Simulation summary

Cs2KCo3Se6 (#12), biaxially strained by +2.4% in the (100) plane by HSE06 (remark: without LO-TO splitting) → ω_max(Γ) 284 1/cm
Ag3TaS2Te2 (C2) by r2SCAN (remark: without LO-TO splitting) → ω_max(Γ) 396 1/cm
In5N3Sb2 (#166) by r2SCAN (remark: without LO-TO splitting) → ω_max(Γ) 491 1/cm
Y2ScGaN4 (Pmmm) by MACE-MPA-0+D3(BJ) (machine-learned potential) (remark: without LO-TO splitting) → ω_max(Γ) 620 1/cm